dimer-reconstructed Si(100)-(2×1) surface with each dimer atom capped by one H, etch step H2O2(g) → H2O (near the surface, with no covalent bond to it) + O (on its neighbour Si and a further Si), with the surface's Si-Si parted (the first reaction of H2O2 near the Si-Si back bond of (*Si)2(*SiH)SiH), 1.18 nm² cell by transition-state theory on HSE06-D3(BJ)//r2SCAN+rVV10 with a ωB97M-V cluster correction (remark: r2SCAN+rVV10 missed its lab check on barriers; another bond may react more easily) -> log10(rate/s⁻¹) per free site, from the gas at 1 Torr and 25 °C -16.5, log10(rate/s⁻¹) per free site, from the gas at 1 Torr and 250 °C -8.5, log10(rate/s⁻¹) per free site, from the gas at 1 Torr and 600 °C -4.1, log10(k/s⁻¹) from the adsorbed state at 25 °C -10.2, log10(k/s⁻¹) from the adsorbed state at 250 °C -0.7, log10(k/s⁻¹) from the adsorbed state at 600 °C 4.3